When the initial uptake of bis(ethylcyclopentadienyl)ruthenium with no inhibitor on Si0.5Ge0.5(100)-(2×1), with one H on each dimer atom versus methylated amorphous SiO2 (a model of SiOCH), with 2.8 Si-CH3 and 1.4 OH per nm² (p_precursor = 10 Pa) is calculated with transition-state theory on r2SCAN+rVV10 (no better than guessing on published processes) (remark: this method missed its lab check on sticking probabilities; first steps on ideal surfaces, not a film's selectivity; one patch of a glass that a learned potential made; the slab may have a lower form; this approach missed its lab check on selectivity; uptake on SiOCH may be too high), the log10 rate ratio of uptake, H-terminated SiGe versus SiOCH, at 250 °C is 1.0 and the log10 rate ratio of uptake, H-terminated SiGe versus SiOCH, at 350 °C is 0.2.